Calculated properties

formula & space group & method & calculated band gap [eV] \\
\hline
cubic Ta$_2$Hf & No. 227 & WC & 0.00 \\